DFT results

Compound  Case  Theory  Shortest Cl–Zr bond length, q = -3 [Å]  Shortest Cl–Zr bond length, q = -4 [Å]
ferroelectric orthorhombic zirconia  chlorine interstitial  HSE  2.41  2.43